Relaxed structures from a DFT study of interstitial H near the interface of HfSiO4 on Si(001)

They can include metastable forms and reference structures, such as a clean host or a free molecule. Learned potentials proposed many of the starting structures, and made any amorphous part.

A periodic cell (H5Hf19O88Si123, charge +1), relaxed in HSE06:
235
Lattice="10.8885 0 0 0 10.8885 0 -1.2979 0.0441 32.6726" pbc="T T T"
O 1.179 4.079 0.078
O 3.573 6.797 0.067
O 9.255 1.432 0.155
Si 4.824 5.771 0.439
Si 5.612 10.234 0.457
Si 0.146 5.241 0.614
Si 10.343 0.35 0.728
Si 8.116 2.495 0.655
Si 2.224 2.958 0.729
Si 2.545 7.906 0.732
Si 7.422 8.657 0.651
Si 6.464 1.243 1.76
Si 9.281 4.156 1.839
Si 6.432 6.881 1.809
Si 3.83 4.157 1.899
Si 3.821 9.534 1.855
Si 9.169 9.583 1.91
Si 1.028 1.454 2.046
Si 1.09 6.766 2.101
Si 5.174 2.691 3.149
Si 7.848 5.507 3.135
Si 2.451 0.02 3.224
Si 7.831 0.04 3.291
Si 10.572 2.837 3.347
Si 5.1 8.155 3.289
Si 10.533 8.201 3.256
Si 2.491 5.427 3.393
Si 6.529 4.09 4.518
Si 3.794 1.393 4.58
Si 9.197 1.423 4.63
Si 9.174 6.83 4.589
Si 6.477 9.541 4.627
Si 1.067 9.553 4.58
Si 1.072 4.114 4.712
Si 3.799 6.835 4.706
Si 10.595 0.041 5.936
Si 5.128 0.034 5.966
Si 2.436 2.715 5.993
Si 7.855 2.78 5.968
Si 5.191 5.437 5.955
Si 10.56 5.501 5.976
Si 2.405 8.213 5.99
Si 7.842 8.182 5.975
Si 1.059 1.367 7.345
Si 6.498 1.401 7.309
Si 3.805 4.102 7.312
Si 9.221 4.125 7.342
Si 1.037 6.853 7.327
Si 3.772 9.571 7.347
Si 9.233 9.559 7.291
Si 6.51 6.809 7.352
Si 7.867 0.026 8.643
Si 2.425 5.478 8.64
Si 2.416 0.025 8.72
Si -0.301 2.75 8.687
Si 5.156 2.757 8.674
Si 7.874 5.468 8.723
Si -0.31 8.213 8.673
Si 5.136 8.188 8.691
Si 3.808 1.409 10.033
Si 9.2 1.38 10.024
Si 1.089 4.123 10.018
Si 3.755 6.825 10.04
Si 9.238 6.859 10.046
Si 6.527 9.557 10.03
Si 6.495 4.101 10.067
Si 1.047 9.536 10.059
Si -0.334 0.016 11.373
Si 5.171 0.046 11.376
Si 7.835 2.708 11.414
Si 2.479 2.792 11.38
Si -0.267 5.496 11.364
Si 5.126 5.481 11.4
Si 2.406 8.175 11.425
Si 7.872 8.2 11.416
Si 1.089 1.389 12.622
Si 9.234 4.124 12.651
Si 3.819 9.566 12.706
Si 6.473 1.362 12.837
Si 3.817 4.131 12.818
Si 1.056 6.811 12.813
Si 6.481 6.84 12.754
Si 9.216 9.568 12.792
Si -0.245 2.767 13.916
Si 2.433 0.052 13.988
Si 7.841 5.41 14.027
Si -0.333 8.182 14.147
Si 5.159 8.256 14.124
Si 5.142 2.757 14.227
Si 2.458 5.485 14.191
Si 7.832 10.871 14.2
Si 9.3 1.458 15.279
Si 1.043 4.047 15.401
Si 9.076 6.832 15.411
Si 1.142 9.572 15.377
Si 3.659 1.391 15.49
Si 3.851 6.884 15.528
Si 6.596 4.085 15.559
Si 6.507 9.499 15.671
Si -0.138 0.202 16.575
Si -0.511 5.313 16.561
Si 5.618 5.888 16.69
Si 8.348 2.979 16.781
Si 2.73 8.539 16.799
Si 4.886 10.799 16.811
Si 1.999 2.45 16.862
Si 7.316 7.552 16.869
O 9.35 4.215 17.219
O 0.893 1.276 17.331
O 3.832 9.655 17.511
H 9.982 10.347 17.602
O 0.299 6.191 17.657
O 5.345 0.818 18.102
O 8.2 2.072 18.099
H 5.235 5.53 18.077
O 2.352 2.98 18.349
O 2.071 8.215 18.262
O 7.635 7.546 18.481
Hf 0.583 7.174 19.288
O 3.151 0.657 19.621
Si 4.782 1.01 19.599
O -0.326 0.464 19.831
O 9.915 8.571 19.765
Hf 8.828 1.744 19.948
Hf 3.191 9.426 19.86
Hf 1.519 2.115 19.969
O 9.811 5.897 20.006
O -0.124 3.267 20.147
O 4.147 7.747 20.069
O 5.086 2.461 20.214
O 4.334 5.066 20.244
O 7.502 0.411 20.309
O 1.945 6.265 20.303
Hf 8.248 7.308 20.34
O 1.269 9.236 20.315
O 8.325 3.655 20.464
Si -0.229 9.856 20.491
O 5.198 10.551 20.469
Si 9.717 4.402 20.721
Si 3.51 6.389 20.716
Si 4.241 3.636 20.988
O 2.706 3.183 21.079
O 7.589 8.996 21.26
Si 6.618 10.373 21.431
O 7.058 6.244 21.655
O 1.384 0.963 21.885
O 3.164 9.767 22.048
O 9.326 1.666 22.117
O -0.616 9.915 22.055
O 9.971 4.748 22.292
O 3.612 6.606 22.295
O 9.292 7.372 22.348
O 4.905 3.893 22.481
O 5.735 9.249 22.605
Si 2.66 0.298 22.703
O 6.916 0.558 22.661
O 3.826 1.352 22.93
Si 8.011 1.666 23.125
Si 9.663 6.047 23.216
Hf 7.343 8.008 23.175
Hf -0.188 0.41 23.292
Hf 6.564 5.053 23.294
Hf 4.128 8.204 23.32
O 7.31 3.098 23.37
O 5.737 6.963 23.879
O 8.253 5.896 24.045
O 2.077 7.993 24.035
O 1.841 10.901 24.088
Hf 4.595 2.685 24.166
O 0.042 6.188 24.189
O 8.9 0.994 24.356
O 7.855 9.111 24.67
Si 1.338 6.818 24.89
O 5.694 1.331 25.025
O -0.232 10.037 24.953
O 5.643 4.393 25.165
O 2.442 5.673 25.235
O 3.947 9.208 25.192
O 3.05 3.129 25.321
Hf 1.718 9.441 25.697
Hf 8.856 10.311 25.778
Si 2.566 4.389 26.206
O 0.959 7.685 26.204
Si 5.92 1.108 26.579
Si 4.515 9.292 26.707
O 7.441 0.643 26.927
O -1.056 1.168 26.985
O 1.12 4.256 26.957
O 5.658 8.207 27.087
O 5.03 10.767 27.073
Hf 5.749 4.433 27.175
O 1.202 10.611 27.236
O 5.7 2.508 27.326
O 3.633 4.599 27.448
O 8.995 9.186 27.417
O 3.174 9.106 27.576
O 7.672 4.752 27.726
Si 0.214 0.758 27.837
O 1.145 1.989 28.425
O 5.205 6.154 28.64
Si 5.804 7.665 28.627
Hf 8.411 1.076 28.669
Hf 0.652 4.076 28.789
O 9.618 3.233 28.85
Si 8.702 4.608 28.945
Si 8.479 8.89 28.901
O 7.389 7.684 29.007
O 3.561 0.819 29.11
O -0.872 5.618 29.142
O -0.587 0.296 29.211
O 7.859 10.259 29.489
Si 2.326 1.669 29.597
O 5.327 3.832 29.579
O 4.917 8.563 29.616
Hf 3.739 5.028 29.703
O 1.662 5.715 29.654
Hf 3.351 9.753 29.675
O 7.271 2.123 29.817
O -1.076 8.485 29.818
O 2.44 3.286 29.892
O 1.575 8.706 29.927
O 7.807 4.603 30.328
Hf 0.287 7.082 30.344
Si 6.622 3.432 30.454
O 1.584 0.623 30.611
Hf 0.162 10.101 30.769
H 8.826 5.737 31.279
O 3.982 5.391 31.595
O 3.821 10.215 31.582
O 9.556 6.131 31.801
O 6.2 3.256 31.988
O 0.358 8.327 32.049
H 6.554 8.296 31.958
O -1.03 10.763 32.101
H 1.551 2.321 32.251

A periodic cell (H5Hf19O88Si123, net moment 1 μB), relaxed in HSE06:
235
Lattice="10.8885 0 0 0 10.8885 0 -1.2979 0.0441 32.6726" pbc="T T T"
O 3.653 6.889 0.126
O 9.211 1.424 0.207
Si 0.258 5.431 0.206
O 0.69 3.864 0.358
Si 4.798 5.759 0.439
Si 5.58 10.218 0.49
Si 10.303 0.326 0.726
Si 8.083 2.51 0.669
Si 2.535 7.941 0.718
Si 7.367 8.611 0.684
Si 1.993 2.939 0.764
Si 6.417 1.243 1.746
Si 3.706 4.135 1.837
Si 6.401 6.823 1.847
Si 3.798 9.513 1.9
Si 9.122 9.558 1.908
Si 1.004 6.742 2.001
Si 0.973 1.361 2.117
Si 9.124 3.996 2.124
Si 5.077 2.679 3.114
Si 7.755 5.476 3.246
Si 10.488 8.158 3.231
Si 7.783 0.026 3.284
Si 2.4 5.425 3.338
Si 5.065 8.117 3.311
Si 2.418 10.851 3.278
Si 10.538 2.731 3.458
Si 3.749 1.377 4.595
Si 6.412 4.048 4.557
Si 9.139 6.813 4.615
Si 1.008 9.492 4.598
Si 6.442 9.517 4.631
Si 9.134 1.345 4.698
Si 1.038 4.098 4.721
Si 3.724 6.794 4.694
Si 5.09 0.01 5.971
Si 2.397 2.701 6.011
Si 7.784 2.745 5.984
Si 5.098 5.407 5.983
Si 10.52 5.473 5.992
Si 2.354 8.169 6.004
Si 7.805 8.165 5.994
Si 10.545 10.86 5.978
Si 1.014 1.338 7.348
Si 6.45 1.365 7.336
Si 9.168 4.095 7.345
Si 3.728 9.542 7.346
Si 9.189 9.514 7.339
Si 3.748 4.071 7.356
Si 0.995 6.815 7.353
Si 6.456 6.782 7.35
Si 5.116 2.728 8.699
Si 10.542 2.723 8.691
Si 2.377 5.449 8.676
Si 7.827 5.445 8.725
Si -0.346 8.173 8.706
Si 5.095 8.166 8.697
Si 2.378 10.89 8.724
Si 7.826 10.887 8.669
Si 3.767 1.379 10.05
Si 9.165 1.357 10.04
Si 1.041 4.09 10.039
Si 6.486 9.528 10.047
Si 6.461 4.076 10.08
Si 3.721 6.803 10.054
Si 9.195 6.823 10.065
Si 1.016 9.512 10.071
Si 5.136 0.022 11.392
Si 7.806 2.689 11.428
Si 2.443 2.767 11.395
Si -0.306 5.467 11.384
Si 5.097 5.461 11.412
Si 2.377 8.155 11.438
Si 7.839 8.175 11.431
Si -0.361 10.885 11.384
Si 1.059 1.366 12.639
Si 9.202 4.098 12.674
Si 3.79 9.543 12.723
Si 6.445 1.343 12.847
Si 3.79 4.112 12.828
Si 1.027 6.789 12.822
Si 6.454 6.815 12.77
Si 9.19 9.547 12.8
Si -0.269 2.747 13.935
Si 2.409 0.034 14.002
Si 7.817 5.391 14.047
Si 5.138 8.237 14.136
Si 5.123 2.744 14.237
Si 2.436 5.471 14.201
Si -0.355 8.165 14.155
Si 7.81 10.855 14.206
Si 9.275 1.44 15.293
Si 1.027 4.032 15.412
Si 9.06 6.816 15.423
Si 1.121 9.552 15.389
Si 3.644 1.375 15.494
Si 3.833 6.869 15.541
Si 6.575 4.068 15.58
Si 6.493 9.481 15.677
Si -0.158 0.184 16.584
Si -0.518 5.306 16.575
Si 5.604 5.879 16.706
Si 8.337 2.969 16.798
Si 2.722 8.533 16.807
Si 4.88 10.79 16.81
Si 1.987 2.432 16.865
Si 7.307 7.54 16.885
O 9.338 4.209 17.228
O 0.881 1.26 17.318
O 3.826 9.651 17.51
H 9.969 10.338 17.622
O 0.3 6.184 17.667
O 5.359 0.808 18.095
O 8.207 2.068 18.119
H 5.219 5.522 18.092
O 2.35 2.96 18.349
O 2.071 8.211 18.27
O 7.643 7.542 18.491
Hf 0.603 7.166 19.3
O 3.18 0.658 19.627
Si 4.811 1.009 19.598
O -0.29 0.464 19.839
O 9.946 8.574 19.769
Hf 3.215 9.431 19.88
Hf 8.864 1.743 19.963
Hf 1.553 2.121 20.001
O 9.836 5.896 20.017
O 4.173 7.749 20.047
O 5.12 2.466 20.197
O -0.089 3.273 20.162
O 4.37 5.072 20.234
O 7.538 0.409 20.311
O 1.978 6.264 20.308
O 1.298 9.231 20.334
Hf 8.273 7.309 20.352
O 8.358 3.655 20.475
Si -0.198 9.856 20.504
O 5.235 10.556 20.47
Si 9.748 4.404 20.737
Si 3.547 6.394 20.711
Si 4.29 3.644 20.986
O 2.752 3.196 21.083
O 7.634 9.004 21.266
Si 6.655 10.377 21.44
O 7.097 6.253 21.657
O 1.432 0.968 21.892
O 3.207 9.773 22.047
O 9.366 1.672 22.115
O -0.581 9.923 22.065
O -0.878 4.754 22.304
O 3.664 6.618 22.286
O 9.338 7.379 22.347
O 4.969 3.9 22.467
O 5.78 9.258 22.603
Si 2.713 0.308 22.711
O 6.958 0.568 22.663
O 3.889 1.354 22.911
Si 8.059 1.668 23.132
Si 9.715 6.061 23.224
Hf 7.397 8.023 23.19
Hf -0.138 0.408 23.314
Hf 6.61 5.061 23.316
Hf 4.179 8.211 23.329
O 7.349 3.096 23.379
O 5.787 6.977 23.886
O 8.303 5.913 24.05
O 2.143 8.011 24.041
O 1.896 10.915 24.095
Hf 4.681 2.678 24.157
O 0.101 6.214 24.181
O 8.954 1.001 24.356
O 7.909 9.138 24.666
Si 1.403 6.832 24.892
O 5.745 1.311 25.034
O -0.18 10.041 24.953
O 5.7 4.401 25.149
O 2.512 5.687 25.208
O 4.026 9.253 25.169
O 3.122 3.136 25.269
Hf 1.795 9.456 25.725
Hf 8.918 10.323 25.804
Si 2.634 4.388 26.169
O 1.023 7.694 26.207
Si 5.983 1.117 26.593
Si 4.577 9.32 26.694
O 7.504 0.654 26.929
O 1.172 4.231 26.868
O -1.004 1.198 26.963
O 5.715 8.231 27.061
O 5.085 10.788 27.107
Hf 5.813 4.453 27.186
O 1.255 10.672 27.204
O 5.776 2.523 27.32
O 3.695 4.587 27.41
O 9.061 9.186 27.415
O 3.212 9.139 27.523
O 7.728 4.792 27.676
Si 0.266 0.808 27.828
O 1.19 2.04 28.416
O 5.26 6.182 28.605
Si 5.865 7.691 28.606
Hf 8.471 1.133 28.678
Hf 0.7 4.148 28.715
O 9.669 3.287 28.824
Si 8.765 4.682 28.907
O -0.799 5.69 28.948
Si 8.543 8.925 28.912
O 7.443 7.724 28.995
O 3.576 0.891 29.131
O -0.533 0.342 29.194
O 1.806 5.802 29.404
O 7.906 10.304 29.459
Si 2.337 1.739 29.625
O 5.393 3.865 29.562
O 4.969 8.596 29.579
Hf 3.782 5.055 29.679
Hf 3.428 9.821 29.674
O 7.319 2.139 29.847
O -1.028 8.548 29.838
O 2.462 3.359 29.891
O 1.668 8.863 29.87
Hf 0.424 7.128 30.188
O 7.861 4.643 30.264
Si 6.701 3.487 30.445
O 1.592 0.745 30.67
Hf 0.211 10.165 30.795
O 3.957 5.407 31.586
O -0.192 5.943 31.57
O 3.838 10.232 31.599
O 6.278 3.333 31.993
H 6.489 8.254 31.987
O 0.495 8.488 32.013
O -1.065 10.809 32.082
H 1.237 2.41 32.19
H 8.404 5.604 32.586

A periodic cell (H5Hf19O88Si123, charge -1), relaxed in HSE06:
235
Lattice="10.8885 0 0 0 10.8885 0 -1.2979 0.0441 32.6726" pbc="T T T"
O 0.779 3.81 0.115
O 3.677 6.93 0.127
O 9.205 1.443 0.217
Si 0.151 5.352 0.242
Si 4.801 5.783 0.462
Si 5.601 10.254 0.521
Si 10.307 0.357 0.729
Si 8.136 2.588 0.713
Si 2.016 2.928 0.726
Si 2.536 7.949 0.745
Si 7.368 8.624 0.703
Si 6.45 1.286 1.757
Si 3.69 4.151 1.838
Si 9.348 4.19 1.916
Si 6.421 6.823 1.866
Si 3.804 9.535 1.908
Si 9.135 9.573 1.91
Si 0.988 6.719 1.969
Si 0.966 1.403 2.124
Si 5.074 2.693 3.112
Si 7.816 5.422 3.182
Si 10.494 8.147 3.218
Si 7.789 0.036 3.289
Si 2.38 5.432 3.337
Si 5.069 8.123 3.311
Si 2.41 10.873 3.271
Si 10.479 2.778 3.406
Si 6.433 4.066 4.527
Si 3.747 1.388 4.591
Si 9.127 6.802 4.589
Si 1.007 9.497 4.583
Si 6.447 9.522 4.629
Si 9.145 1.366 4.683
Si 1.018 4.085 4.702
Si 3.72 6.797 4.686
Si 5.09 0.018 5.964
Si 2.39 2.71 6.001
Si 7.781 2.75 5.971
Si 5.109 5.411 5.961
Si 10.519 5.478 5.975
Si 2.353 8.177 5.995
Si 7.811 8.162 5.981
Si 10.545 10.87 5.962
Si 1.015 1.341 7.34
Si 6.451 1.373 7.328
Si 3.752 4.08 7.338
Si 9.167 4.1 7.332
Si 0.993 6.818 7.341
Si 6.457 6.786 7.34
Si 3.728 9.547 7.339
Si 9.192 9.518 7.324
Si 5.113 2.733 8.69
Si 10.54 2.727 8.681
Si 7.827 5.448 8.716
Si 2.379 5.454 8.664
Si -0.346 8.177 8.696
Si 5.095 8.169 8.689
Si 2.377 10.894 8.719
Si 7.828 10.89 8.659
Si 3.767 1.383 10.043
Si 9.165 1.359 10.032
Si 1.042 4.094 10.028
Si 3.721 6.806 10.047
Si 6.487 9.532 10.04
Si 6.461 4.08 10.073
Si 9.195 6.826 10.057
Si 1.016 9.514 10.066
Si 5.137 0.025 11.386
Si 7.806 2.691 11.422
Si 2.442 2.77 11.389
Si -0.306 5.469 11.377
Si 5.096 5.463 11.407
Si 2.377 8.157 11.434
Si 7.839 8.177 11.424
Si -0.362 10.887 11.379
Si 1.059 1.368 12.635
Si 9.203 4.1 12.67
Si 3.791 9.545 12.72
Si 6.445 1.344 12.843
Si 3.789 4.113 12.824
Si 1.027 6.79 12.818
Si 6.454 6.817 12.767
Si 9.19 9.548 12.797
Si -0.269 2.748 13.932
Si 2.409 0.034 14
Si 7.818 5.392 14.045
Si 5.138 8.238 14.135
Si 5.122 2.744 14.235
Si 2.435 5.471 14.199
Si -0.356 8.165 14.153
Si 7.809 10.855 14.204
Si 9.275 1.439 15.29
Si 1.028 4.031 15.412
Si 9.06 6.816 15.424
Si 1.121 9.55 15.387
Si 3.644 1.375 15.495
Si 3.833 6.869 15.539
Si 6.576 4.067 15.578
Si 6.493 9.48 15.679
Si -0.159 0.182 16.58
Si -0.519 5.303 16.574
Si 5.603 5.878 16.704
Si 8.338 2.965 16.798
Si 2.721 8.531 16.809
Si 4.879 10.789 16.813
Si 1.986 2.43 16.869
Si 7.308 7.538 16.89
O 9.338 4.206 17.23
O 0.878 1.257 17.318
O 3.825 9.649 17.515
H 9.967 10.338 17.619
O 0.297 6.179 17.671
O 5.356 0.806 18.101
O 8.21 2.063 18.12
H 5.217 5.521 18.09
O 2.07 8.206 18.273
O 2.347 2.952 18.356
O 7.641 7.535 18.498
Hf 0.603 7.16 19.302
O 3.18 0.652 19.633
Si 4.81 1.003 19.604
O -0.288 0.455 19.841
O 9.947 8.566 19.772
Hf 3.216 9.425 19.889
Hf 8.865 1.732 19.966
Hf 1.552 2.113 20.01
O 9.836 5.888 20.021
O 4.172 7.741 20.052
O 5.118 2.458 20.209
O -0.087 3.268 20.168
O 4.371 5.062 20.248
O 7.537 0.399 20.311
O 1.979 6.256 20.308
O 1.299 9.222 20.34
Hf 8.268 7.299 20.362
O 8.358 3.645 20.472
Si -0.198 9.847 20.509
O 5.235 10.549 20.474
Si 9.745 4.396 20.74
Si 3.546 6.386 20.719
Si 4.291 3.634 21.003
O 2.751 3.19 21.092
O 7.633 8.997 21.272
Si 6.655 10.371 21.447
O 7.096 6.242 21.664
O 1.43 0.959 21.897
O 9.368 1.66 22.113
O 3.208 9.77 22.052
O -0.582 9.912 22.068
O -0.885 4.746 22.308
O 3.661 6.612 22.293
O 9.335 7.372 22.348
O 4.965 3.889 22.485
O 5.78 9.256 22.608
Si 2.71 0.303 22.721
O 6.958 0.57 22.662
O 3.88 1.355 22.923
Si 8.065 1.665 23.134
Si 9.711 6.056 23.227
Hf 7.395 8.018 23.201
Hf -0.14 0.391 23.328
Hf 6.608 5.046 23.34
Hf 4.178 8.207 23.34
O 7.377 3.103 23.377
O 5.784 6.973 23.893
O 2.147 8.001 24.047
O 8.302 5.915 24.058
O 1.893 10.906 24.103
Hf 4.65 2.683 24.189
O 0.1 6.21 24.176
O 8.956 0.994 24.357
O 7.909 9.139 24.668
Si 1.398 6.827 24.897
O 5.737 1.315 25.033
O -0.186 10.029 24.956
O 5.689 4.39 25.157
O 2.497 5.675 25.215
O 4.034 9.243 25.169
O 3.087 3.129 25.293
Hf 1.802 9.445 25.748
Hf 8.919 10.317 25.825
Si 2.609 4.388 26.195
O 1.011 7.688 26.208
Si 5.979 1.111 26.593
Si 4.571 9.309 26.703
O 7.5 0.657 26.93
O 1.152 4.243 26.9
O -1.011 1.186 26.963
O 5.703 8.215 27.069
O 5.087 10.776 27.099
Hf 5.797 4.446 27.223
O 1.243 10.674 27.198
O 5.752 2.515 27.314
O 3.684 4.591 27.418
O 9.054 9.171 27.424
O 3.193 9.139 27.508
O 7.717 4.778 27.689
Si 0.258 0.806 27.837
O 1.185 2.038 28.417
O 5.248 6.178 28.625
Si 5.854 7.688 28.622
Hf 8.464 1.128 28.694
O 9.649 3.259 28.834
Hf 0.685 4.141 28.754
Si 8.747 4.656 28.931
Si 8.543 8.912 28.93
O -0.819 5.661 28.991
O 7.433 7.717 29.003
O 3.583 0.893 29.116
O -0.539 0.338 29.197
O 1.798 5.786 29.424
O 7.901 10.294 29.46
Si 2.341 1.73 29.619
O 5.375 3.855 29.551
O 4.955 8.603 29.579
Hf 3.763 5.056 29.711
Hf 3.42 9.836 29.726
O 7.281 2.118 29.836
O 2.456 3.347 29.904
O -1.033 8.54 29.859
O 1.68 8.86 29.903
O 7.832 4.611 30.272
Hf 0.413 7.1 30.265
Si 6.67 3.462 30.459
O 1.609 0.712 30.646
Hf 0.203 10.151 30.808
O 3.953 5.413 31.603
O -0.148 5.961 31.646
O 3.866 10.264 31.62
O 6.243 3.308 31.997
H 6.478 8.274 31.998
O 0.492 8.521 32.047
O -1.07 10.841 32.073
H 1.392 2.285 32.278
H 8.466 5.859 32.325
